Simulation summary

[HSEsol] ordered In0.5Ga0.5Te, atomically thin sheet (remark: doubtful): CBM depth below vacuum = 4.0 eV
[rSCAN] ordered NiSn0.125Ge0.125Si0.75 in Amm2 (remark: doubtful: it includes the strain energy of another functional's geometry): energy relative to the composition-weighted average of Ni4GeSi3 and Ni4SnSi3 in their Pmm2 forms = 4.462 meV/atom